Computed values

I4/mmm WSi2(101) on Pm-3m LaAlO3(110), fit 2; r²SCAN+rVV10; shortest distance across the interface: 1.70 Å; interfacial dipole energy: 2.11 eV
R-3m RbLaS2(10-14)/F-43m ZrCoBi(110) heterostructure; r²SCAN+rVV10 with HSE06 band edges; valence band offset of RbLaS2 with respect to ZrCoBi: -2.09 eV; conduction band offset of RbLaS2 with respect to ZrCoBi: 0.0396 eV
β-Al1.25In0.5Ga0.25O3/β-Al0.5Ga1.5O3 on β-AlGaO3(010); a dielectric-dependent hybrid + SOC; conduction band offset of β-Al0.5Ga1.5O3 with respect to β-Al1.25In0.5Ga0.25O3: 0.218 eV; calculated bandgap of β-Al1.25In0.5Ga0.25O3: 5.68 eV; calculated bandgap of β-Al0.5Ga1.5O3: 5.67 eV
Pbca HfO2(011) on P63mc ZnO(11-20), fit 2; r²SCAN+rVV10; interfacial work of separation: 1.61 J/m2; shortest distance across the interface: 1.96 Å; interfacial dipole energy: -0.313 eV
P4/nmm PrSF(001) on top of F-43m indium phosphide (110); r²SCAN+rVV10; interfacial work of separation: 0.847 J/m2; shortest distance across the interface: 2.64 Å; interfacial dipole energy: -0.335 eV
Fm-3m aluminum(111) on top of I222 Ag2BaSnSe4(001), coincidence cell 3; r²SCAN+rVV10; shortest distance across the interface: 2.46 Å; interfacial dipole energy: -0.553 eV
Pmmn chromium sulfide bromide (001) on top of F-43m titanium cobalt antimonide (110); r²SCAN+rVV10; interfacial work of separation: 0.441 J/m2; shortest distance across the interface: 2.77 Å; interfacial dipole energy: 1.05 eV
PtSSe/Mo0.5W0.5Se2 van der Waals heterostructure; r²SCAN+rVV10; adhesion energy: 16.0 meV/Å²; interlayer distance: 3.54 Å; interface dipole potential step: 0.0448 eV
orthorhombic ZnSnN2 in Pna21, carriers: electrons; DFT-HSE06; smallest principal electron effective mass (HSE06): 0.12 m_0; effective mass m* of electrons along the axis of largest mass from the HSE06 hybrid functional: 0.14 m_0; assured m*_DOS,e (HSE06): 0.12 m_0; N_v*K* (electrons, HSE06): 0.9; assured electron complexity factor (HSE06): 0.9; smallest HSE06 direct gap between the first and second conduction bands near the band edge: 2.73 eV
P21/c zirconia(111)/P-4m2 InGaAs2(100) [zincblende (110)] heterostructure; r²SCAN+rVV10 with HSE06 band edges; valence band offset of ZrO2 with respect to InGaAs2: -2.93 eV; conduction band offset of ZrO2 with respect to InGaAs2: 1.71 eV
Lu3Ni/a-HfSiO4; DFT-r2SCAN (remark: a learned potential made the glass); metal work function after separation from the dielectric: 2.94 eV; unrelaxed interfacial separation energy per unit area: 2.94 J/m2
P63/mmc thallium(0001) on top of P63/mmc molybdenum ditelluride (0001); r²SCAN+rVV10 (remark: this method failed a lab check: work of separation); interfacial work of separation: 0.545 J/m2
tungsten disulfide/platinum ditelluride van der Waals heterostructure; r²SCAN+rVV10 with HSE06 band edges (remark: this method failed a lab check: barrier for holes); valence band offset of PtTe2 with respect to WS2: 1.26 eV
bismuth oxychloride/PtSTe van der Waals heterostructure; r²SCAN+rVV10 with HSE06 band edges; conduction band offset of BiOCl with respect to PtSTe: -0.926 eV
I-42m copper zinc germanium sulfide (110) on top of F-43m titanium nickel tin (110); r²SCAN+rVV10; interfacial work of separation: 2.07 J/m2; shortest distance across the interface: 2.16 Å; interfacial dipole energy: 0.785 eV
La3BiO6 in R-3, no. 148; DFT-r2SCAN (remark: with spin-orbit coupling); decomposition energy (negative if stable): 66 meV per atom
I41/a CaWO4(001) on P63/mmc Li3P(0001); r²SCAN+rVV10 with HSE06 band edges; valence band offset of CaWO4 with respect to Li3P: -4.69 eV; conduction band offset of CaWO4 with respect to Li3P: -0.399 eV
Fm-3m gold(110) on top of Fm-3m rubidium hexachlorotellurate (110); r²SCAN+rVV10; shortest distance across the interface: 2.60 Å; interfacial dipole energy: 0.627 eV
Pm-3m FeCo(110) on top of Fm-3m aluminum(110); r²SCAN+rVV10; interfacial work of separation: 3.64 J/m2; shortest distance across the interface: 2.40 Å; V_CPD: 0.833 eV
I4/mmm krypton difluoride (112)/Pm-3m barium stannate (110) heterostructure; r²SCAN+rVV10 with HSE06 band edges; valence band offset of KrF2 with respect to BaSnO3: -1.63 eV; conduction band offset of KrF2 with respect to BaSnO3: 0.433 eV
AlAs0.6875P0.3125/AlAs0.0625P0.9375 heterojunction on a (001) GaAs substrate; HSE06 + SOC; conduction band offset of AlAs0.0625P0.9375 with respect to AlAs0.6875P0.3125: -0.269 eV; valence band offset of AlAs0.6875P0.3125 with respect to AlAs0.0625P0.9375: 0.210 eV; calculated bandgap of AlAs0.6875P0.3125: 1.93 eV; calculated bandgap of AlAs0.0625P0.9375: 1.87 eV
P-3m1 MgI2(0001) on C2/c BiVO4(010); r²SCAN+rVV10; interfacial work of separation: 0.253 J/m2; shortest distance across the interface: 3.26 Å; interfacial dipole energy: -0.288 eV
Im-3m vanadium(110) on top of R-3m bismuth(0001), coincidence cell 2; r²SCAN+rVV10; interfacial work of separation: 1.55 J/m2; shortest distance across the interface: 2.70 Å; V_CPD: 0.713 eV
Sr2NiNbO6 in I4/m, no. 87; DFT-r2SCAN; ρ: 5.86 g/cm3; decomposition energy (negative if stable): 5 meV per atom; cohesive energy E_c: 5.86 eV/atom; density of states at the Fermi energy: 0.10 per eV per atom